Computed values

Within r²SCAN+rVV10 shifted to the HSE06 gap, C14H14N4O3 [P-1] is found to have a n(589 nm) at 27° from the b axis of 1.55, a refractive index at 589 nm in a direction 45° from the a axis of 2.09 and a refractive index at 589 nm at 30° to the c axis of 2.60.
RaGeN2 [Cmce, no. 64] was studied in r²SCAN shifted to the HSE06 gap, where its index of refraction along a at a wavelength of 589 nm equals 2.36, its refractive index n along [010] at λ = 589 nm equals 2.34 and its index of refraction for c-polarized light (589 nm) equals 2.34.
Within r²SCAN+rVV10 shifted to the HSE06 gap, RbI3 [Pnma, no. 62] is found to have an index of refraction along a at a wavelength of 589 nm of 3.21, a refractive index n along [010] at λ = 589 nm of 1.85 and an index of refraction for c-polarized light (589 nm) of 2.81.
Within r²SCAN shifted to the HSE06 gap, CuTh2(PO4)3 [C2/c, no. 15] is found to have a refractive index at 589 nm at 11° to the c axis of 1.75, a refractive index n along [010] at λ = 589 nm of 1.76 and a refractive index at 589 nm in a direction 31° from the a axis of 1.77.
Ag3Co(NH3)2(CN)6 [C2/c, no. 15] was studied in r²SCAN+rVV10 shifted to the HSE06 gap, where its refractive index at 589 nm in a direction 12° from the a axis equals 1.75, its refractive index n along [010] at λ = 589 nm equals 1.78 and its refractive index at 589 nm at 25° to the c axis equals 1.80.
Within r²SCAN shifted to the HSE06 gap, BaPr2In2O7 [P42/mnm, no. 136] is found to have a n(E ⊥ c) at 589 nm of 2.05 and an index of refraction for c-polarized light (589 nm) of 2.07.
KZnAuSe2 [Cmme, no. 67] was studied in r²SCAN+rVV10 shifted to the HSE06 gap, where its index of refraction along a at a wavelength of 589 nm equals 2.78, its refractive index n along [010] at λ = 589 nm equals 2.48 and its index of refraction for c-polarized light (589 nm) equals 2.67.
Within r²SCAN shifted to the HSE06 gap, SrMg2N2 [P-3m1, no. 164] is found to have a n(E ⊥ c) at 589 nm of 2.34 and an index of refraction for c-polarized light (589 nm) of 2.43.
Within r²SCAN+rVV10 shifted to the HSE06 gap, HgB2F6 [C2/c, no. 15] is found to have a refractive index nearly perpendicular to (100) at a wavelength of 589 nm of 1.55, a refractive index n along [010] at λ = 589 nm of 1.66 and a refractive index at 589 nm at 4° to the c axis of 1.70.
Within r²SCAN+rVV10 shifted to the HSE06 gap, C11H11IN2O2 [P-1] is found to have a refractive index nearly perpendicular to (100) at a wavelength of 589 nm of 1.61, a n(589 nm) at 36° from the b axis of 1.89 and a refractive index at 589 nm at 36° to the c axis of 2.70.
Within r²SCAN shifted to the HSE06 gap, Ca2LaBiO6 [R-3, no. 148] is found to have a n(E ⊥ c) at 589 nm of 2.03 and an index of refraction for c-polarized light (589 nm) of 2.02.
Within r²SCAN shifted to the HSE06 gap, Ba3Cr2S6 [R-3c, no. 167] is found to have a n(E ⊥ c) at 589 nm of 2.62 and an index of refraction for c-polarized light (589 nm) of 2.97.
C6H18N2O6S2Zn [C2/c, no. 15] was studied in r²SCAN+rVV10 shifted to the HSE06 gap, where its refractive index at 589 nm in a direction 7° from the a axis equals 1.58, its refractive index n along [010] at λ = 589 nm equals 1.61 and its 589 nm index of refraction with vibration direction nearly normal to (001) equals 1.61.
Within r²SCAN+U shifted to the HSE06 gap, MgCr3(SO4)3(SeO4)3 [P1] is found to have a 589 nm index of refraction with vibration direction nearly normal to (001) of 1.17, a refractive index at 589 nm in a direction 19° from the a axis of 1.74 and a n(589 nm) at 46° from the b axis of 1.79.
C7H7CuINO [P212121] was studied in r²SCAN+rVV10 shifted to the HSE06 gap, where its index of refraction along a at a wavelength of 589 nm equals 1.83, its refractive index n along [010] at λ = 589 nm equals 2.21 and its index of refraction for c-polarized light (589 nm) equals 2.27.
C12H15N5O8 [P-1] was studied in r²SCAN+rVV10 shifted to the HSE06 gap, where its refractive index at 589 nm in a direction 40° from the a axis equals 1.49, its refractive index at 589 nm at 36° to the c axis equals 1.78 and its n(589 nm) at 40° from the b axis equals 2.00.
TiTe5 [Cm] was studied in r²SCAN shifted to the HSE06 gap+SOC, where its refractive index at 589 nm in a direction 3° from the a axis equals 3.72, its refractive index n along [010] at λ = 589 nm equals 3.49 and its 589 nm index of refraction with vibration direction nearly normal to (001) equals 3.79.
Rb2TlPaTe4 [P2/m, no. 10] was studied in r²SCAN+rVV10 shifted to the HSE06 gap, where its 589 nm index of refraction with vibration direction nearly normal to (001) equals 2.70, its refractive index n along [010] at λ = 589 nm equals 3.43 and its refractive index at 589 nm in a direction 7° from the a axis equals 3.69.
CdMn3Br8 [R-3m, no. 166] was studied in r²SCAN+U+rVV10 shifted to the HSE06 gap, where its n(E ⊥ c) at 589 nm equals 2.02 and its index of refraction for c-polarized light (589 nm) equals 1.97.
Within r²SCAN+U shifted to the HSE06 gap, Ba3CrO5 [I4/mcm] is found to have a n(E ⊥ c) at 589 nm of 1.99 and an index of refraction for c-polarized light (589 nm) of 2.03.
Within r²SCAN+U+rVV10 shifted to the HSE06 gap, Mg2MnI6 [P-31m, no. 162] is found to have a n(E ⊥ c) at 589 nm of 2.17 and an index of refraction for c-polarized light (589 nm) of 2.12.
Within r²SCAN shifted to the HSE06 gap, RbAgBe2F6 [C2/c, no. 15] is found to have an index of refraction for 589 nm light polarized perpendicular to the bc-plane of 1.45, a refractive index n along [010] at λ = 589 nm of 1.46 and an index of refraction for c-polarized light (589 nm) of 1.46.
Li3YBi2Se6 [C2/m, no. 12] was studied in r²SCAN shifted to the HSE06 gap+SOC, where its index of refraction at 589 nm for light polarized perpendicular to the ab-plane equals 3.78, its index of refraction along a at a wavelength of 589 nm equals 4.38 and its refractive index n along [010] at λ = 589 nm equals 4.45.
KCoHfS3 [P21/m, no. 11] was studied in r²SCAN shifted to the HSE06 gap, where its refractive index at 589 nm in a direction 6° from the a axis equals 2.38, its 589 nm index of refraction with vibration direction nearly normal to (001) equals 2.60 and its refractive index n along [010] at λ = 589 nm equals 3.03.
KCrO2 [R-3m] was studied in r²SCAN+U shifted to the HSE06 gap, where its n(E ⊥ c) at 589 nm equals 2.05 and its index of refraction for c-polarized light (589 nm) equals 1.92.
Ac2CdCl8 [C2/m, no. 12] was studied in r²SCAN+rVV10 shifted to the HSE06 gap, where its refractive index at 589 nm at 31° to the c axis equals 1.82, its refractive index at 589 nm in a direction 32° from the a axis equals 1.87 and its refractive index n along [010] at λ = 589 nm equals 1.91.
Within r²SCAN shifted to the HSE06 gap, CuCrSnSe4 [Imma, no. 74] is found to have an index of refraction along a at a wavelength of 589 nm of 3.88, a refractive index n along [010] at λ = 589 nm of 3.91 and an index of refraction for c-polarized light (589 nm) of 3.94.
Cs2BaU2Se7 [I4/mmm, no. 139] was studied in r²SCAN+rVV10 shifted to the HSE06 gap, where its n(E ⊥ c) at 589 nm equals 2.26 and its index of refraction for c-polarized light (589 nm) equals 3.42.
NaMgAl(SO4)3 [R3c] was studied in r²SCAN shifted to the HSE06 gap, where its n(E ⊥ c) at 589 nm equals 1.55 and its index of refraction for c-polarized light (589 nm) equals 1.57.
SrMg14NiO16 [P4/mmm, no. 123] was studied in r²SCAN+U shifted to the HSE06 gap, where its n(E ⊥ c) at 589 nm equals 1.74 and its index of refraction for c-polarized light (589 nm) equals 1.76.
Within r²SCAN shifted to the HSE06 gap, BaCa2MoO6 [R-3] is found to have a n(E ⊥ c) at 589 nm of 2.07 and an index of refraction for c-polarized light (589 nm) of 2.02.
HgMnCl6 [R-3m, no. 166] was studied in r²SCAN+U+rVV10 shifted to the HSE06 gap, where its n(E ⊥ c) at 589 nm equals 2.68 and its index of refraction for c-polarized light (589 nm) equals 2.19.